At the PBEsol + Kubo-Greenwood level, randomly distributed H interstitials in elemental rhodium (Fm-3m) (N_defects/N_sites = 12.0/100, static ions, directional average) (remark: not checked against measurements; the extrapolation to zero broadening is over 20% unsure; may be somewhat high, as the method gives the perfect crystal a resistivity too) shows a residual resistivity ρ0 of 2.2 μΩ-cm and a residual resistivity per unit defect concentration of 0.18 μΩ cm per % of sites.

According to PBEsol + Kubo-Greenwood, randomly distributed substitutional P on Si sites in nickel monosilicide (Pnma) (mean over directions with stationary atoms, defect-to-lattice-site ratio 6.2:100, or 12% of the silicon positions) (remark: not checked against measurements; the extrapolation to zero broadening is over 20% unsure) has a residual resistivity ρ0 of 13.3 μΩ-cm and a residual resistivity per unit defect concentration of 2.1 μΩ cm per % of sites.

At the PBEsol + Kubo-Greenwood level, randomly distributed O interstitials in wolfram (Im-3m) (N_defects/N_sites = 3.0/100, static ions, directional average) (remark: not checked against measurements; spin-orbit coupling, which is left out, would probably raise it) shows a residual resistivity ρ0 of 22.7 μΩ-cm and a residual resistivity per unit defect concentration of 7.6 μΩ cm per % of sites.

According to r2SCAN + Kubo-Greenwood on PBEsol geometries, the amorphous phase of Ru80B20 (quenched from the liquid, stationary atoms) (remark: this method missed its lab check on glasses; a learned potential made the glass) has a residual resistivity ρ0 of 103 μΩ-cm.

According to LDA + Kubo-Greenwood on PBEsol geometries, randomly distributed substitutional Mo on Al sites in ruthenium monoaluminide (Pm-3m) (mean over directions with stationary atoms, defect-to-lattice-site ratio 2.8:100, or 6% of the aluminum positions) (remark: not checked against measurements) has a residual resistivity ρ0 of 14.9 μΩ-cm and a residual resistivity per unit defect concentration of 5.3 μΩ cm per % of sites.

At the r2SCAN + Kubo-Greenwood on PBEsol geometries level, randomly placed interstitial O atoms in Ta (Im-3m) (3.0 per 100 lattice sites, atoms at rest, averaged over directions) (remark: not checked against measurements) shows a residual resistivity ρ0 of 13.8 μΩ-cm and a residual resistivity per unit defect concentration of 4.6 μΩ cm per % of sites.

According to r2SCAN + Kubo-Greenwood on PBEsol geometries, antisite disorder in MoSi2 (I4/mmm) (long-range order parameter 0.76, where 1 is ordered and 0 random, atoms at rest, averaged over directions) (remark: not checked against measurements; the true value may be far higher, owing to localization; the host has few or slow carriers, so it may be off severalfold; run without spin, though such a defect may be magnetic) has a residual resistivity ρ0 of 435 μΩ-cm.

According to PBEsol + Kubo-Greenwood, amorphous W60N15O25 (melt-quenched, atoms at rest) (remark: the same calculation in r2SCAN missed its lab check on glasses; its elements have begun to separate, so it may depend on the cell's size; a learned potential made the glass) has a residual resistivity ρ0 of 259 μΩ-cm.

According to LDA + Kubo-Greenwood on PBEsol geometries, randomly distributed substitutional Si on Os sites in osmium monosilicide (Pm-3m) (mean over directions with stationary atoms, defect-to-lattice-site ratio 6.1:100, or 12% of the osmium positions) (remark: not checked against measurements; spin-orbit coupling, which is left out, would probably raise it; many defects may have changed form on relaxing) has a residual resistivity ρ0 of 61.5 μΩ-cm and a residual resistivity per unit defect concentration of 10 μΩ cm per % of sites.

According to LDA + Kubo-Greenwood on PBEsol geometries, randomly distributed substitutional B on Si sites in tungsten silicide (I4/mmm) (mean over directions with stationary atoms, defect-to-lattice-site ratio 3.2:100, or 5% of the silicon positions) (remark: not checked against measurements; the extrapolation to zero broadening is over 20% unsure; the host has few or slow carriers, so it may be off severalfold) has a residual resistivity ρ0 of 8.6 μΩ-cm and a residual resistivity per unit defect concentration of 2.7 μΩ cm per % of sites.

According to r2SCAN + Kubo-Greenwood on PBEsol geometries, vacancies created by randomly removing Al atoms in Al3Ru2 (I4/mmm) (mean over directions with stationary atoms, defect-to-lattice-site ratio 3.0:100, or 5% of the aluminum positions) (remark: not checked against measurements; over 15% unsure, as the sampled cells differ) has a residual resistivity ρ0 of 55.5 μΩ-cm and a residual resistivity per unit defect concentration of 18 μΩ cm per % of sites.

At the r2SCAN + Kubo-Greenwood on PBEsol geometries level, randomly distributed H interstitials in rhodium aluminide (Pm-3m) (N_defects/N_sites = 2.8/100, static ions, directional average) (remark: not checked against measurements) shows a residual resistivity ρ0 of 15.1 μΩ-cm and a residual resistivity per unit defect concentration of 5.3 μΩ cm per % of sites.

According to PBEsol + Kubo-Greenwood, amorphous Ta30Al45C25 (melt-quenched, atoms at rest) (remark: the same calculation in r2SCAN missed its lab check on glasses; some light atoms bonded to each other; a learned potential made the glass) has a residual resistivity ρ0 of 179 μΩ-cm.

At the r2SCAN + Kubo-Greenwood on PBEsol geometries level, randomly placed Lu atoms on Al sites in Al3Lu (Pm-3m) (5.8 per 100 lattice sites, or 8% of the Al sites, atoms at rest, averaged over directions) (remark: not checked against measurements) shows a residual resistivity ρ0 of 71.1 μΩ-cm and a residual resistivity per unit defect concentration of 12 μΩ cm per % of sites.

At the r2SCAN + Kubo-Greenwood on PBEsol geometries level, randomly placed interstitial N atoms in IrAl (Pm-3m) (6.1 per 100 lattice sites, begun on the site that a DFT search chose, atoms at rest, averaged over directions) (remark: not checked against measurements; spin-orbit coupling, which is left out, would probably raise it; the interstitials may not be on their most stable site; another site could change it twofold or more; many interstitials left their starting site; a cell changed shape, which a film might not allow; not fully relaxed) shows a residual resistivity ρ0 of 104 μΩ-cm and a residual resistivity per unit defect concentration of 17 μΩ cm per % of sites.

At the r2SCAN + Kubo-Greenwood on PBEsol geometries level, randomly distributed substitutional Cl on N sites in tantalum(III) nitride (Fm-3m) (mean over directions with stationary atoms, defect-to-lattice-site ratio 5.8:100, or 12% of the nitrogen positions) (remark: not checked against measurements; the perfect host distorts too; part may come from the host's own distortion; the lattice partly rebuilt itself on relaxing; a cell changed shape, which a film might not allow) shows a residual resistivity ρ0 of 211 μΩ-cm and a residual resistivity per unit defect concentration of 37 μΩ cm per % of sites.

At the r2SCAN + Kubo-Greenwood on PBEsol geometries level, randomly distributed O interstitials in titanium (P63/mmc) (N_defects/N_sites = 6.2/100, static ions, directional average) (remark: not checked against measurements; the extrapolation to zero broadening is over 20% unsure) shows a residual resistivity ρ0 of 57.5 μΩ-cm and a residual resistivity per unit defect concentration of 9.2 μΩ cm per % of sites.

At the r2SCAN + Kubo-Greenwood on PBEsol geometries level, vacancies created by randomly removing Mo atoms in trimolybdenum silicide (Pm-3n) (mean over directions with stationary atoms, defect-to-lattice-site ratio 12.0:100, or 16% of the molybdenum positions) (remark: not checked against measurements) shows a residual resistivity ρ0 of 135 μΩ-cm and a residual resistivity per unit defect concentration of 11 μΩ cm per % of sites.

According to r2SCAN + Kubo-Greenwood on PBEsol geometries, vacancies created by randomly removing Si atoms in zirconium monosilicide (Cmcm) (mean over directions with stationary atoms, defect-to-lattice-site ratio 6.2:100, or 12% of the silicon positions) (remark: not checked against measurements) has a residual resistivity ρ0 of 150 μΩ-cm and a residual resistivity per unit defect concentration of 24 μΩ cm per % of sites.

According to r2SCAN + Kubo-Greenwood on PBEsol geometries, randomly distributed substitutional Al on Zr sites in zirconium(III) nitride (Fm-3m) (mean over directions with stationary atoms, defect-to-lattice-site ratio 2.9:100, or 6% of the zirconium positions) (remark: not checked against measurements) has a residual resistivity ρ0 of 12.6 μΩ-cm and a residual resistivity per unit defect concentration of 4.4 μΩ cm per % of sites.

At the r2SCAN + Kubo-Greenwood on PBEsol geometries level, vacancies created by randomly removing Ni atoms in Al3Ni2 (P-3m1) (mean over directions with stationary atoms, defect-to-lattice-site ratio 3.0:100, or 8% of the nickel positions) (remark: not checked against measurements) shows a residual resistivity ρ0 of 21.2 μΩ-cm and a residual resistivity per unit defect concentration of 7.1 μΩ cm per % of sites.

According to PBEsol + Kubo-Greenwood, vacancies created by randomly removing C atoms in titanium(IV) carbide (Fm-3m) (mean over directions with stationary atoms, defect-to-lattice-site ratio 12.0:100, or 24% of the carbon positions) (remark: not checked against measurements) has a residual resistivity ρ0 of 209 μΩ-cm and a residual resistivity per unit defect concentration of 17 μΩ cm per % of sites.

At the r2SCAN + Kubo-Greenwood on PBEsol geometries level, randomly distributed substitutional Si on Pd sites in dipalladium silicide (P-62m) (mean over directions with stationary atoms, defect-to-lattice-site ratio 3.2:100, or 5% of the palladium positions) (remark: not checked against measurements; part may come from the host's own distortion; a cell changed shape, which a film might not allow) shows a residual resistivity ρ0 of 113 μΩ-cm and a residual resistivity per unit defect concentration of 36 μΩ cm per % of sites.

According to LDA + Kubo-Greenwood on PBEsol geometries, anti-site disordering in Al2Ca (Fd-3m) (S_LRO = 0.76, versus 1 for the ordered crystal and 0 for random site occupancy, static ions, orientational average) (remark: not checked against measurements) has a residual resistivity ρ0 of 82.5 μΩ-cm.

At the PBEsol + Kubo-Greenwood level, randomly distributed O interstitials in nickel disilicide (Fm-3m) (N_defects/N_sites = 2.9/100, static ions, directional average) (remark: not checked against measurements) shows a residual resistivity ρ0 of 60.8 μΩ-cm and a residual resistivity per unit defect concentration of 21 μΩ cm per % of sites.

At the PBEsol + Kubo-Greenwood level, randomly placed Si vacancies in CaSi2 (R-3m) (6.1 per 100 lattice sites, or 9% of the Si sites, atoms at rest, averaged over directions) (remark: not checked against measurements; over 15% unsure, as the sampled cells differ; the true value may be far higher, owing to localization; functionals differ widely on it) shows a residual resistivity ρ0 of 294 μΩ-cm and a residual resistivity per unit defect concentration of 49 μΩ cm per % of sites.

At the PBEsol + Kubo-Greenwood level, vacancies created by randomly removing N atoms in hafnium(III) nitride (Fm-3m) (mean over directions with stationary atoms, defect-to-lattice-site ratio 2.9:100, or 6% of the nitrogen positions) (remark: not checked against measurements) shows a residual resistivity ρ0 of 29.7 μΩ-cm and a residual resistivity per unit defect concentration of 10 μΩ cm per % of sites.

According to LDA + Kubo-Greenwood on PBEsol geometries, anti-site disordering in titanium monoaluminide (P4/mmm) (S_LRO = 0.49, versus 1 for the ordered crystal and 0 for random site occupancy, static ions, orientational average) (remark: not checked against measurements) has a residual resistivity ρ0 of 150 μΩ-cm.

At the LDA + Kubo-Greenwood on PBEsol geometries level, the amorphous phase of Al3Sc (quenched from the liquid, stationary atoms) (remark: the same calculation in r2SCAN missed its lab check on glasses; a learned potential made the glass) shows a residual resistivity ρ0 of 111 μΩ-cm.

At the PBEsol + Kubo-Greenwood level, anti-site disordering in AlMo3 (Pm-3n) (S_LRO = 0.75, versus 1 for the ordered crystal and 0 for random site occupancy, static ions, orientational average) (remark: not checked against measurements) shows a residual resistivity ρ0 of 116 μΩ-cm.

At the LDA + Kubo-Greenwood on PBEsol geometries level, vacancies created by randomly removing Al atoms in Al5Mo (R-3c) (mean over directions with stationary atoms, defect-to-lattice-site ratio 6.2:100, or 8% of the aluminum positions) (remark: not checked against measurements; many defects may have changed form on relaxing) shows a residual resistivity ρ0 of 121 μΩ-cm and a residual resistivity per unit defect concentration of 19 μΩ cm per % of sites.

At the r2SCAN + Kubo-Greenwood on PBEsol geometries level, anti-site disordering in Al5W (P6322) (S_LRO = 0.74, versus 1 for the ordered crystal and 0 for random site occupancy, static ions, orientational average) (remark: not checked against measurements) shows a residual resistivity ρ0 of 178 μΩ-cm.